{"formula": "Cl grain-boundary diffusion in the Σ = 11 (113)[1-10] symmetric tilt GB of FCC Au", "xc": "DFT (r2SCAN)", "remark": "this method missed its lab check", "energy of the substitutional Cl above the most stable state of Cl there [eV]": 0.22, "energy of the pair of substitutional Cl and a vacancy on Au sites above the most stable state of Cl there [eV]": 0.00, "energy of the Cl interstitial or interstitialcy above the most stable state of Cl there [eV]": 1.65}